DFT results

compound; symmetry; system; method; remark; result; measured
C6H3Cl3; C2/c, No. 15; at 2 GPa; rVV10; -; calculated band gap 3.13 eV; -
In2MoWN6; R3; -; r2SCAN; -; "density 8.046 g/cm³; mean distance to the nearest neighbour 1.922 Å; lattice constant a 5.384 Å; lattice constant c 14.64 Å; mean distance from the In site to its 6 nearest neighbours 2.281 Å"; -
tetragonal MoB; -; -; PBEsol; -; "elastic constant C33 589.5 GPa; elastic constant C44 228.8 GPa; Poisson's ratio (Hill average) 0.228; longitudinal speed of sound in a polycrystal 8.437 km/s; transverse speed of sound in a polycrystal 5.008 km/s; elastic Debye temperature 762.4 K"; MoB (phase not stated): Debye temperature 553 K (calorimetric, low-temperature specific heat)
SnCoIrMn; F-43m, No. 216; +2% uniaxial deformation along [110], cell otherwise fixed; PBEsol; -; calculated band gap 0.00 eV; -
brookite (TiO2); -; +4.5% [010]/[001] shear strain; B3LYP; -; calculated band gap 4.22 eV; unstrained TiO2 (brookite, Pbca): band gap 3.0 eV
ordered HgSe0.125Te0.875; Pmm2, No. 25; -; r2SCAN; -; volume 34.8 Å³/atom; -
Ti2HfN; Cmmm, No. 65; -; HSE06; doubtful: it includes the strain energy of another functional's geometry; formation energy -1.12 eV/atom; -
Al2ZnO4 spinel; Fd-3m, No. 227; +1% uniaxial deformation along [110], cell otherwise fixed; PET-OMat-S (machine-learned potential); -; "energy relative to the unstrained cell 1.046 meV/atom; uniaxial stress, positive in tension 3.430 GPa"; -
C6H8Cl2N2Pd; P2/c; +2% biaxial strain in the (010) plane, other dimensions held; HSE06; -; calculated smallest direct gap 3.042 eV; -
CaMgCo4; F-43m; -; PBEsol; -; net magnetic moment 0.92 μB/atom; -
Zn4Be3S5Se2; R3m, No. 160; -; PBEsol; -; hole mass (harmonic mean over directions) 0.477 m_e; -
GaAlSe2; P-6m2; -; rev-vdW-DF2; -; volume 25.0 Å³/atom; -